Simulation summary

[SevenNet-0 (machine-learned potential)] YZrBi [#139]: c44 = 13.54 GPa, Poisson's ratio from the Hill-averaged bulk and shear moduli = 0.386, longitudinal wave speed cL in a polycrystal = 3.144 km s⁻¹, speed of sound (shear waves, polycrystal) = 1.355 km s⁻¹, Debye temperature derived from elastic moduli = 151.9 K
[DFT-PBEsol] ordered ScIn0.5Ga0.5O3 [#148]: c44 = 53.01 GPa, max. Γ phonon freq. (computed cell) = 615.3 cm-1, ΔH_mix relative to ScInO3 (R-3) and ScGaO3 (R-3) = 2.948 meV/atom, Poisson's ratio from the Hill-averaged bulk and shear moduli = 0.301, longitudinal wave speed cL in a polycrystal = 6.795 km s⁻¹, speed of sound (shear waves, polycrystal) = 3.625 km s⁻¹
[SevenNet-l3i5 (machine-learned potential)] Fe3Co2Ni3 [#99]: c44 = 176.8 GPa, Poisson's ratio from the Hill-averaged bulk and shear moduli = 0.271, longitudinal wave speed cL in a polycrystal = 5.933 km s⁻¹, speed of sound (shear waves, polycrystal) = 3.323 km s⁻¹, Debye temperature derived from elastic moduli = 500.3 K
[MACE-MPA-0 (machine-learned potential)] Co2Sn3 [#194]: c44 = 57.75 GPa, max. Γ phonon freq. (computed cell) = 200.0 cm-1, Poisson's ratio from the Hill-averaged bulk and shear moduli = 0.322, longitudinal wave speed cL in a polycrystal = 4.389 km s⁻¹, speed of sound (shear waves, polycrystal) = 2.250 km s⁻¹, Debye temperature derived from elastic moduli = 282.1 K
[PET-OMat-S (machine-learned potential)] Ga4Bi3SbS8 [#166]: c44 = 31.93 GPa, max. Γ phonon freq. (computed cell) = 231.7 cm-1, ΔH_mix relative to GaBiS2 (R-3m) and GaSbS2 (R-3m) = 1.411 meV/atom, Poisson's ratio from the Hill-averaged bulk and shear moduli = 0.313, longitudinal wave speed cL in a polycrystal = 3.796 km s⁻¹, speed of sound (shear waves, polycrystal) = 1.982 km s⁻¹
[PET-OMAD-S (machine-learned potential)] Mg6Rh2Pd [#164]: c44 = 28.49 GPa, Poisson's ratio from the Hill-averaged bulk and shear moduli = 0.306, longitudinal wave speed cL in a polycrystal = 4.924 km s⁻¹, speed of sound (shear waves, polycrystal) = 2.604 km s⁻¹, Debye temperature derived from elastic moduli = 339.5 K
[DFT-PBEsol] CrIr3 [#221]: c44 = 288.3 GPa, maximum site-projected spin moment = 1.581 Bohr magnetons, Poisson's ratio from the Hill-averaged bulk and shear moduli = 0.219, longitudinal wave speed cL in a polycrystal = 5.873 km s⁻¹, speed of sound (shear waves, polycrystal) = 3.521 km s⁻¹, Debye temperature derived from elastic moduli = 487.5 K
[DFT-PBEsol] Sr3Pt [P6322]: c44 = 13.59 GPa, Poisson's ratio from the Hill-averaged bulk and shear moduli = 0.263, longitudinal wave speed cL in a polycrystal = 2.860 km s⁻¹, speed of sound (shear waves, polycrystal) = 1.623 km s⁻¹, Debye temperature derived from elastic moduli = 156.6 K
[PET-MAD-S 1.6 (machine-learned potential)] BaMgCu2 [#194]: c44 = 9.34 GPa, Poisson's ratio from the Hill-averaged bulk and shear moduli = 0.346, longitudinal wave speed cL in a polycrystal = 3.511 km s⁻¹, speed of sound (shear waves, polycrystal) = 1.705 km s⁻¹, Debye temperature derived from elastic moduli = 194.9 K
[PET-OMAD-S+D3(BJ) (machine-learned potential)] CsSrBiBr6 [#149] (remark: doubtful: it relaxed to a cell whose proportions differ from the given one's by over 8%): c44 = 4.26 GPa, Poisson's ratio from the Hill-averaged bulk and shear moduli = 0.401, longitudinal wave speed cL in a polycrystal = 2.027 km s⁻¹, speed of sound (shear waves, polycrystal) = 0.824 km s⁻¹, Debye temperature derived from elastic moduli = 81.75 K
[SevenNet-l3i5 (machine-learned potential)] LuLaO2 [R-3m]: c44 = 31.53 GPa, Poisson's ratio from the Hill-averaged bulk and shear moduli = 0.315, longitudinal wave speed cL in a polycrystal = 4.300 km s⁻¹, speed of sound (shear waves, polycrystal) = 2.236 km s⁻¹, Debye temperature derived from elastic moduli = 300.0 K
[SevenNet-l3i5 (machine-learned potential)] CaAu2In [#194]: c44 = 20.32 GPa, Poisson's ratio from the Hill-averaged bulk and shear moduli = 0.367, longitudinal wave speed cL in a polycrystal = 3.010 km s⁻¹, speed of sound (shear waves, polycrystal) = 1.381 km s⁻¹, Debye temperature derived from elastic moduli = 162.7 K
[PET-OMat-S+D3(BJ) (machine-learned potential)] Hf3S5Te [#157]: c44 = 12.61 GPa, Poisson's ratio from the Hill-averaged bulk and shear moduli = 0.200
[PET-OMat-S (machine-learned potential)] Ti5Ru4Pd [P4/mmm]: c44 = 77.88 GPa, Poisson's ratio from the Hill-averaged bulk and shear moduli = 0.318, longitudinal wave speed cL in a polycrystal = 5.930 km s⁻¹, speed of sound (shear waves, polycrystal) = 3.062 km s⁻¹, Debye temperature derived from elastic moduli = 415.0 K
[MACE-MPA-0 (machine-learned potential)] Ti2WRu [P4/mmm]: c44 = 67.10 GPa, Poisson's ratio from the Hill-averaged bulk and shear moduli = 0.315, longitudinal wave speed cL in a polycrystal = 5.207 km s⁻¹, speed of sound (shear waves, polycrystal) = 2.707 km s⁻¹, Debye temperature derived from elastic moduli = 363.7 K
[PET-OMat-S (machine-learned potential)] NiAgCu2In2 [P3m1]: c44 = 24.47 GPa, Poisson's ratio from the Hill-averaged bulk and shear moduli = 0.370, longitudinal wave speed cL in a polycrystal = 3.892 km s⁻¹, speed of sound (shear waves, polycrystal) = 1.769 km s⁻¹, Debye temperature derived from elastic moduli = 236.7 K